Computed values

Compound  Symmetry  Theory  DOS near E_F (about ±0.4 eV) [states/eV per atom]
Ga5N4P  R3m  hybrid DFT (HSE06)  0.032